First-principles data

## ordered InAs$_{0.4}$Sb$_{0.6}$ (Cm), Sn substitutional on Sb (SnSb) (site 2 of 3), 1-in-9 replacement
r2SCAN+rVV10 results
calculated gap between filled and empty levels: 0.000 eV

## SnCdAsSb (R3m)
DFT (r2SCAN) results
energy of formation: -0.12 eV per atom

## GaAlNAs (Cm), Pb substituting for Ga (next to 3 N), 1 in 9
DFT (LDA) results
density of states within about 0.4 eV of the Fermi level: 0.149 states/eV per atom

## Cu$_3$Ni$_2$Pt (P3m1), (11$\bar{2}$0) surface, 3.9-Å-thick slab
EAM (force field) results
surface energy: 2.13 J/m²

## In$_2$Ba$_3$P$_4$ (C2/m)
SevenNet-0 (machine-learned potential) results
shear modulus (Hill average): 13.56 GPa
Young's modulus (Hill average): 35.74 GPa
highest zone-centre vibration of the computed cell: 283.7 cm⁻¹
Poisson's ratio (Hill average): 0.317
longitudinal speed of sound in a polycrystal: 3.312 km/s
transverse speed of sound in a polycrystal: 1.713 km/s

## TiHf$_2$C$_2$ (C2/m), (100) surface, 9.5-Å-thick slab
hybrid DFT (HSE06) results
work function: 2.95 eV

## NiCo$_3$Pd$_2$Fe$_2$Mn$_4$ (I4mm)
DFT-PBEsol results
energy of formation: 0.03 eV per atom

## TaMnCo2 (Fm-3m), V substituting for Mn, 1 in 8
r2SCAN+rVV10 results
substitution energy: 0.56 eV

## ordered Ta$_{0.125}$Nb$_{0.875}$As$_{0.375}$P$_{0.625}$ (C2), neutral As vacancy (VAs) (next to 6 Nb), 32-atom simulation cell, with respect to the elemental phases
r2SCAN-L results
remark: doubtful: it includes the strain energy of another functional's geometry
defect formation energy: 3.71 eV

## MgScIr2Ga2 (P-3m1), (11-20) surface, 8.7 Å film
HSE12 results
remark: doubtful: it includes the strain energy of another functional's geometry
surface energy: 1.76 J/m²

## TaTi$_3$C$_3$ (Cmcm)
PBEsol+DMFT results
largest lasting moment of a d shell in the paramagnet: 0.000 μB
largest instantaneous moment of a d shell: 1.525 μB
mass enhancement of the quasiparticles: 1.051

## CuAu$_8$ (I4/mmm), (001) surface, 3.9-Å-thick slab
DFT-PBEsol results
surface energy: 1.29 J/m²

## PdRh$_2$La$_2$ (P4/mbm)
MS-B86bl results
density of states within about 0.2 eV of the Fermi level: 0.441 states/eV per atom

## PdYGe$_2$ (P2$_1$/m)
MACE-MPA-0 (machine-learned potential) results
energy of formation: -0.72 eV per atom

## RhY$_6$Te$_2$ (P31m), neutral Rh self-interstitial ($\mathrm{Rh_{i}}$), 27 atoms per supercell
DFT (r2SCAN) results
density of states within about 0.4 eV of the Fermi level: 0.866 states/eV per atom

## MgAl3Sc2Cd2 (Immm)
DFT (r2SCAN) results
calculated band gap: 0.00 eV